With rev-vdW-DF2, we obtain for the reaction between surface-bound PtCl2(CO)2 and SiCl3 yielding PtCl(CO)2 and SiCl4 adsorbates on the Si-terminated (011) face of PtSi (axes chosen so that b < a < c) (remark: further bonds break past the saddle) a Pt-Cl distance in the transition state (breaking bond) of 2.66 Å, a Cl-Si distance in the transition state (forming bond) of 2.66 Å, a magnitude of the transition state's imaginary frequency (rigid slab) of 82 cm-1, a net Bader charge on the adsorbate in the transition state of -1.84 e and a zero-point correction to the forward barrier of -0.02 eV.